DFT results

1. Sc5Pd4Pt5ZnSn4 (R3m): r2SCAN meta-GGA enthalpy of formation -0.95 eV/atom
2. Ge3SiO8 (P3221): r2SCAN meta-GGA enthalpy of formation -2.07 eV/atom
3. MgIr (Pm-3m): r²SCAN+rVV10 enthalpy of formation -0.26 eV/atom
4. Tl2Mg12Cd4InAlSe18 (Pm): SCAN enthalpy of formation -1.12 eV/atom
5. Y7Cu3Te12 (P1): r²SCAN+rVV10 enthalpy of formation -1.34 eV/atom
6. Sc3Hf6Co8 (P4/m): r2SCAN meta-GGA enthalpy of formation -0.33 eV/atom
7. Ti4Ta5W4Al3 (Fm-3m): DFT (PBEsol) enthalpy of formation -0.12 eV/atom
8. LaTa2O6 (C2/m): r²SCAN+rVV10 enthalpy of formation -3.27 eV/atom
9. CuBTe2 (P-3m1): HSE06+D3 enthalpy of formation 0.26 eV/atom
10. Mg8Mo16PoO55 (P1): HSE06 hybrid DFT enthalpy of formation -2.11 eV/atom
11. Ti5Se4 (I4/m): r2SCAN meta-GGA enthalpy of formation -1.18 eV/atom
12. CuSb31O48 (P1): HSE06 hybrid DFT enthalpy of formation -1.23 eV/atom